Calculated properties

At the r2SCAN level, GaAl₂C (P3̄m1) shows a bulk modulus B of 103 GPa. At the r2SCAN+rVV10 level, Ba₃Se₄ (C2/m) shows a bulk modulus B of 36 GPa. At the r2SCAN level, MgHf(BO₃)₂ (R3̄) shows a bulk modulus B of 151 GPa. At the r2SCAN+U level, CuRhO₂ (Pmna) shows a bulk modulus B of 170 GPa. According to r2SCAN+U, ordered Cs₀.₅Li₀.₅VSi₂O₆ (C2/m) has a bulk modulus B of 71 GPa. According to r2SCAN, Ni₂Pt₃ (C2/m) has a bulk modulus B of 235 GPa. According to r2SCAN, ScPdZn (Cmcm) has a bulk modulus B of 114 GPa. According to r2SCAN+U, MnFeO₃ (P2₁) has a bulk modulus B of 160 GPa. At the r2SCAN+U level, Ni(BrO₃)₂ (Pa3̄) shows a bulk modulus B of 38 GPa. According to r2SCAN, Sc₂AlC (P6₃/mmc) has a bulk modulus B of 92 GPa. According to r2SCAN, ordered Hf₀.₅Ti₁.₅B₂C (R3m) has a bulk modulus B of 252 GPa. According to r2SCAN+rVV10, Ge₃SeS₂ (P2₁/m) has a bulk modulus B of 28 GPa.